Computed values

When an Al8Cr(001) slab [I4/mmm, #139] (3.9 Å film) is calculated with HSE06, the largest atomic spin magnetic moment is 3.981 μ_B.